DFT results

1. NaAuF4 in I4/mcm, tetragonal: r2SCAN+D3(BJ) formation enthalpy -1.92 eV/atom
2. TiSi2C3 in Imm2, orthorhombic: LDA computed energy gap 0.93 eV
3. Y2Zn6Mg in P-3m1, trigonal: r2SCAN+SOC DOS within ~0.2 eV of E_F 0.648 states/eV per atom
4. ScAl3N4 in Amm2, at 10 GPa: r²SCAN maximum distance from Al to its first-shell neighbors 1.932 Å, dilatation ΔV/V -4.712 %
5. KAgO2 in C2/c, monoclinic: r2SCAN+D3(BJ) minimum optical phonon frequency ω_min at the Γ point (imaginary modes negative) 101.0 cm^-1, mean electronic dielectric constant ε_∞ 3.827, directionally averaged long-wavelength refractive index 1.956
6. B3PAsSb in Cm, monoclinic, under uniaxial strain of +1.6% in the [100] direction: DD-RSH-CAM computed direct band gap 1.532 eV
7. Ag2CdSiSeTe3 in Cm, monoclinic, -1.2% isotropic strain within the (100) plane: HSE06 computed direct band gap 1.179 eV, strain energy 2.098 meV/atom, average of the two in-plane principal stresses (tension taken as positive) -0.925 GPa
8. SrPdGe3 in I4mm, at 5 GPa: HSE06 (remark: doubtful) DOS within ~0.2 eV of E_F 0.295 states/eV per atom
9. MgPb2S2Se in I4/mmm, tetragonal: PBEsol incompressibility 56 GPa
10. LiLa2AuO2S2 in P-4m2, tetragonal: PBEsol static dielectric constant ε_0 23.8
11. MgZn4S3Se2 in R3m, rhombohedral: PBEsol computed energy gap 1.53 eV
12. Ca4PI5 in C2/m, monoclinic: optB88-vdW (remark: doubtful: it includes the strain energy of another functional's geometry) formation enthalpy -1.91 eV/atom